Calculations on Hf3SnO8 (P2) with DD-RSH-CAM with spin-orbit coupling yield a theoretical DD-RSH-CAM Eg(min. direct) − Eg(fundamental) of 0.13 eV. With DD-RSH-CAM with spin-orbit coupling, we obtain for AgZnGaS3 (I-42d) a theoretical DD-RSH-CAM Eg(min. direct) − Eg(fundamental) of 0.00 eV. With DD-RSH-CAM, we obtain for Al2CS (R-3m) a theoretical DD-RSH-CAM Eg(min. direct) − Eg(fundamental) of 0.70 eV. With DD-RSH-CAM with spin-orbit coupling, we obtain for MgZn3O4 (Cm) a theoretical DD-RSH-CAM Eg(min. direct) − Eg(fundamental) of 0.00 eV. With DD-RSH-CAM with spin-orbit coupling, we obtain for PbB2Se4 (P2_1/c) a theoretical DD-RSH-CAM Eg(min. direct) − Eg(fundamental) of 0.34 eV. With DD-RSH-CAM, we obtain for LiNdO2 (P2_1/c) (remark: 4f levels left out) a theoretical DD-RSH-CAM Eg(min. direct) − Eg(fundamental) of 0.34 eV. With DD-RSH-CAM with spin-orbit coupling, we obtain for ZnHfO3 (R-3c) a theoretical DD-RSH-CAM Eg(min. direct) − Eg(fundamental) of 0.03 eV.